Computed values

| Compound | Symmetry | Method | Formation energy referenced to the C2/m phases of Bi2OS2 and Sb2OS2 [meV per atom] |
|---|---|---|---|
| Bi1 O1 S2 Sb1 | #8 | r²SCAN | -2.786 |